Simulation summary

[PET-MAD-S 1.6 (machine-learned potential)] SnNb4Ge5 [R3m]: average volume per atom = 19.4 Å^3/atom